DFT results

* interstitial oxygen near the 4H-SiC(11-20)/SiO2 interface, 0.8 Å from interface 1 in a-SiO2, bonded to 2 Si for q = 0 and to 2 Si for q = -2: hybrid DFT (HSE06) (remark: one site in one model; a metastable level; its rebonding leaves an atom further out short of a bond; the defect moves or rebonds away from this site; its depth differs with its charge; this method missed its lab check) E_t − E_v (0/-1), 4H-SiC 2.28 eV, 0/-1 transition level below the CBM of 4H-SiC 0.85 eV, 0/-1 CTL referenced to the VBM of amorphous SiO2 4.67 eV, trap level (0/-1) below E_C of a-SiO2 2.80 eV